Computed values

Within PET-OMAD-S (machine-learned potential), the hexagonal-diamond Ge (0001) surface in P63/mmc, No. 194 (16.7 Å slab, dangling bonds saturated with H) is found to have a surface energy relative to the bulk and H2 molecules of 0.270 J/m².